At the BLYP level, a (101) slab of tetragonal Hf4SiP (space group P4/mcc) (10.1 Å film) shows a work function φ of 2.7 eV.
According to r²SCAN, a (10-10) slab of hexagonal BiSnCs (space group P63mc) (7.9 Å film) has a work function φ of 3.2 eV.